Calculated properties

At the r²SCAN level, a neutral vacant Sc site (6-fold site) in Sc₄C₂F [R-3m] (simulation box of 28 atoms) shows a density of states within about 0.4 eV of the Fermi level of 0.434 states/eV per atom.
According to HSE, neutral antisite Sc on the Y sublattice in YScAgIn [F-43m] (simulation box of 32 atoms) has a density of states within about 0.4 eV of the Fermi level of 0.530 states/eV per atom.
At the r²SCAN level, a substitutional Zn impurity at the Cu site in ZrRh₂Cu [P4/mmm] (1/8 substitution) (remark: doubtful) shows a density of states within about 0.4 eV of the Fermi level of 0.717 states/eV per atom.
According to optB86b-vdW, cubic Laves phase NbCo₂ has a density of states within about 0.4 eV of the Fermi level of 1.544 states/eV per atom.